| crystal | symmetry | system | theory | remark | result |
|---|---|---|---|---|---|
| amorphous SiO2 with 4.1 Si-CH3 per nm² | - | surface O atom (bonded to 2 Si; 2.8 Å below the adsorbate-free surface's top heavy atom) beside reacted Cl2 (split into CH3Cl (with CH3 from the slab, with no bond to the surface) and Cl (on Si)), coverage 0.69 per nm² | r2SCAN on r2SCAN+rVV10 geometries | one small patch, and a learned potential made the glass; other products may be lower | Bader effective charge of oxygen in the ground state -1.63 e; q$_{Bader}$(O) with the core hole (hole charge included) -0.90 e |
| the reaction Ru(Cp)* + O* → Ru(cyclo[CCHCHCHCH])* + OH* on Ru(10-11) | - | - | harmonic transition-state theory on optB88-vdW//rev-vdW-DF2 | the same calculation in rev-vdW-DF2 missed its lab check on barriers | log10 of the forward rate coefficient in s⁻¹ per surface site at 200 °C, for unit coverages of the reactants -4.2; log10 of the forward rate coefficient in s⁻¹ per surface site at 300 °C, for unit coverages of the reactants -1.4; log10 of the forward rate coefficient in s⁻¹ per surface site at 400 °C, for unit coverages of the reactants 0.7; log10 k$_b$ (s⁻¹ per site, unit coverages) at 300 °C 3.7 |
| a-GaZnO (Ga:Zn = 5:1) | - | Zn atom (bonded to 4 O; to 5 O without the defect; 2.69 Å from the defect) at an O vacancy (charge +2; the missing O was bonded to 2 Ga and 2 Zn; nearest metals Ga at 2.2 Å, Ga at 2.4 Å, Zn at 2.5 Å, Zn at 2.7 Å and Ga at 3.0 Å) | r2SCAN | such values missed their lab check; a learned potential made the glass; includes a lasting rearrangement of the glass | ⁶⁷Zn quadrupole coupling constant (C_Q) 40.6 MHz; electric-field-gradient (EFG) asymmetry η 0.24 |
| Al in place of Ga at the 180° domain wall on (21-30) in wurtzite GaN | - | an IDB* with a kink every 2½ cells, whose step moves those kinks, charge 0, one defect per 87 Å² of wall | r2SCAN+rVV10 | not checked against measurements | domain-wall step barrier through the defect, easier direction 1.275 eV; barrier to the wall stepping through the defect in the less favourable direction 1.275 eV; E$_a$ for domain-wall motion past the defect (overall, easy direction) 1.275 eV; ΔE$_{barrier}$ for the DW to pass the defect, overall, harder direction 1.275 eV; intrinsic domain-wall motion barrier (no defect) for the same wall area 1.138 eV |
| CaF2-type nickel disilicide | - | Fe$_\text{Ni}$ defect | r2SCAN | not checked against measurements | relaxation volume -5.2 Å^3; rate of change of formation energy with (001) in-plane biaxial tensile strain 32 meV/%; dE_f/dε (uniaxial stress ∥ [100], tensile ε > 0) 10 meV/% |
| a-InGaZnO (In:Ga:Zn = 2:1:1) | - | O atom (bonded to 4 In; 2.75 Å from the defect) at an O vacancy holding one H (charge -1; as H on metal; the missing O was bonded to 2 In and 2 Zn; nearest metals Zn at 1.5 Å, In at 2.1 Å, In at 2.2 Å, Zn at 2.4 Å and In at 3.4 Å) | LAK on r2SCAN geometries | such values missed their lab check; a learned potential made the glass; it may ionize in a larger cell; metals trap two of the electrons, and in HSE06 such forms are almost never as stable as charge +1 | nuclear quadrupole coupling constant C_Q of ¹⁷O 1.88 MHz |
| a free-standing (001) film of 6 cation layers cut from β (C2/m) Ga2O3 | - | indexed on a 12.2 × 3.0 × 5.8 Å cell, 2×1 cell, with 1 × (3 O replaced by 2 N) on each face per 37 Å² cell | r2SCAN+rVV10 | the same calculation in HSE06 missed its lab check; the k-mesh can miss a band edge | ionisation energy from the bulk band edge (mean of both faces) 8.32 eV |
| a-InGaO (In:Ga = 1:5) | - | Ga atom (bonded to 4 O; 3.93 Å from the defect) at an O vacancy (charge 0; the missing O was bonded to 1 In and 2 Ga; nearest metals In at 1.5 Å, Ga at 1.8 Å, Ga at 2.5 Å, Ga at 3.4 Å and Ga at 3.7 Å) | HSE06 on r2SCAN geometries | such values missed their lab check; a learned potential made the glass; the sign means little, as η is near 1 | ⁷¹Ga NMR quadrupolar coupling parameter C_Q -27.6 MHz |
| RuH(PF$_3$)$_4$* dissociation to RuH(PF$_3$)$_3$* + PF$_3$* on RuAl(100)-Al | - | - | RPBE//rev-vdW-DF2 | this method puts whole depositions too far uphill; an adsorbate has partly split | reaction energy at infinite separation of the adsorbed species -1.88 eV |
| a free-standing (10-11) film of 3 cation layers cut from hexagonal (P-3m1) La2O3 | - | indexed on a 3.9 × 3.9 × 6.1 Å cell, bare | HSE06 on r2SCAN+rVV10 geometries | not checked against measurements; the film left that phase as it relaxed, and what it became depends on the search; the k-mesh can miss a band edge | surface ionization potential on the side where the vacuum level lies higher 3.54 eV; ionization energy of the surface with the lower vacuum level 2.66 eV; electron affinity χ on the side with the higher vacuum level 1.80 eV; electron affinity relative to the lower of the film's two vacuum levels 0.92 eV; computed energy band gap (counting any surface states) 1.74 eV |
| an isolated pair of neutral Ni and Pt atoms | - | lowest electronic state found, spin-unrestricted | scalar-relativistic PBE0 | unlike r2SCAN's | N↑ − N↓ at 1.1 Å separation 0.00 |
| hexafluorobutadiene adsorbed on fluorinated monoclinic HfO2(001), with 7.6 bridging F per nm² | - | coverage 0.95 per nm², reacted: split into C4F5 (on Hf and O) and F (on Hf), 1 C-F bond opened | rev-vdW-DF2//r2SCAN+rVV10 | not checked against measurements; one of several forms of this termination; the surface is metastable, as it has a lower form; other products may be lower | reaction energy for chemisorption from the gas, with reaction at the surface (negative = exothermic) -1.83 eV |
| YAl$_3$N$_4$ | Cm | P$_\text{Y}$ defect, an ordered alloy | HSE06 | a further charge may be stable | highest stable charge state 2 e; q$_{min}$ (lowest stable charge state) 0.00 e |
| amorphous InGaZnO4 of low density (5.24 g/cm³) | - | In atom (bonded to 5 O at 2.05 to 2.20 Å) (the lower in coupling of 2 such), defect-free, quenched sample 1 | r2SCAN | such values missed their lab check, which had only other elements; a learned potential made the glass; the sign means little, as η is near 1 | ¹¹⁵In quadrupolar coupling constant C_Q -239 MHz; electric-field-gradient (EFG) asymmetry η 0.95 |
| Σ65 (740)[001] symmetric tilt grain boundary in fcc Al | - | - | RPBE | the same calculation in r2SCAN missed its lab check | γ$_{GB}$ 0.501 J/m² |
| Si vacancy with added 4 H near the interface of nitrided SiO2 on 4H-SiC(11-20) | - | 2.2 Å into the 4H-SiC from interface 1 | r2SCAN | one site in one model; the defect moves or rebonds away from this site; includes a wider rearrangement of the stack; not checked against measurements | binding energy (positive if bound) relative to 4 separate atoms of interstitial H 6.8 Å into the 4H-SiC (Fermi level at mid-gap of 4H-SiC) 15.99 eV |
| bare (001) surface of C54-TiSi$_2$ | - | C atom (bonded to 3 H and Si; one of 3 alike) of intact adsorbed SiMe3(NMe2), coverage 0.64 per nm² | r2SCAN+rVV10 | the thin slab distorts; the surface is metastable, as it has a lower form; a bond of the surface opens | bonded C–H distance 1.09 angstrom; bonded C–Si distance 1.88 angstrom; height h above the top non-H atom of the adsorbate-free slab 5.3 angstrom |
| gaseous RuOF | - | name: fluorooxoruthenium | binary-encounter-Bethe (BEB) theory on Hartree-Fock orbitals with an ωB97M-V threshold | not checked against measurements; Hartree-Fock's electronic state may differ from DFT's; a ground state's spin is unsure | total ionization cross section at an incident electron energy of 10 eV 0.0306 Å²; total ionization cross section at an incident electron energy of 12 eV 0.117 Å²; total ionization cross section at an incident electron energy of 15 eV 0.574 Å²; total ionization cross section at an incident electron energy of 20 eV 1.81 Å²; total ionization cross section at an incident electron energy of 30 eV 3.89 Å²; total ionization cross section at an incident electron energy of 50 eV 5.88 Å² |
| one Ne atom on free-standing pristine monolayer 1T-HfS2 | - | - | HSE06-D3(BJ) on r2SCAN+rVV10 geometries | r2SCAN+rVV10 missed its lab check on the few such cases measured; bonds of the sheet break open; may not be converged; partly strain, at r2SCAN+rVV10's lattice constant | transition-state energy E$_{TS}$ for crossing the membrane, relative to the free gas 4.42 eV; energy barrier E$_b$ for crossing the membrane from the physisorption well 4.45 eV |
| interstitial H in amorphous In-Ga-Zn oxide (In:Ga:Zn = 4:1:1) | - | 174-atom sample no. 7, Fermi level at the conduction band minimum, against ½H2 | DD-PBE0 | a learned potential made the glass; not checked against measurements; includes a lasting rearrangement of the glass | lowest formation energy over all sites for a hydroxyl next to two trapped electrons at charge -1 0.02 eV |
| one Zn atom on suspended single-layer 1H-WSe$_2$ with two adjacent Se2 double vacancies, each an empty column | - | - | r2SCAN+rVV10 | not checked against measurements | through-sheet diffusion barrier from where the atom lands 1.06 eV |
| gas-phase dissociation AsMe2(SMe)⁺ → AsMe2⁺ + SMe | - | - | ωB97M-V//ωB97X-D3(BJ) | not checked against measurements | dissociation energy D_0 2.42 eV |
| aqueous cleavage of the Si-Si bond of SiH-Si under the dimer of a nine-atom cage cut from Si(100) and capped with H (a cluster model of silicon) by HF | - | 3 further explicit waters, etchant at 1 mol/L, direct path with no adduct | ωB97M-V/SMD//B3LYP-D4 | this method missed its lab check; the change with temperature is unreliable; rough, as its top isn't a saddle | effective activation Gibbs energy at 80 °C (maximum rise above the lowest preceding minimum, reactants included) 124.0 kJ/mol; log₁₀(k$_{TST}$/s⁻¹) per bond (80 °C, [etchant] = 1 M) -5.5 |
| gas-phase reaction SiCl(CH3)3 + Si(NH2)4 → Si(CH3)3(NH2) + SiCl(NH2)3 | - | second reactant: a molecular model of an amino group; surface modeled: silicon nitride | transition-state theory with Eckart tunneling on r2SCAN-D4//ωB97X-D3(BJ) | not checked against measurements | base-10 logarithm of the limiting high-pressure rate constant k$_∞$ in cm³ molecule⁻¹ s⁻¹ at 100 °C -26.0; base-10 logarithm of the limiting high-pressure rate constant k$_∞$ in cm³ molecule⁻¹ s⁻¹ at 200 °C -23.8; base-10 logarithm of the limiting high-pressure rate constant k$_∞$ in cm³ molecule⁻¹ s⁻¹ at 300 °C -22.4; base-10 logarithm of the limiting high-pressure rate constant k$_∞$ in cm³ molecule⁻¹ s⁻¹ at 400 °C -21.3 |